Calculated properties

Formula, Space group, System, Method, Average nearest-neighbour interatomic distance [angstrom], Shortest center-to-vertex distance in the Hf coordination polyhedron [angstrom], Maximum distance from Hf to its first-shell neighbors [angstrom]
tetragonal BaHf2O6Pb, "P4/mmm, tetragonal", shear strain of +2.25% between the [110] and [001] directions, DFT-PBEsol, 2.226, 2.045, 2.081